DFT results

At the GGA-PBEsol level, SrCaRu2O6 (P4/mmm) shows a near-Fermi-level density of states (DOS, window half-width ≈ 0.2 eV) of 1.050 states/eV per atom and a largest local magnetic moment (spin contribution) of 0.000 μB.

At the LDA level, WMo₃SeTe₇ (Pm) (uniaxial strain ε = +1% along [100]) shows a near-Fermi-level density of states (DOS, window half-width ≈ 0.4 eV) of 0.368 states/eV per atom.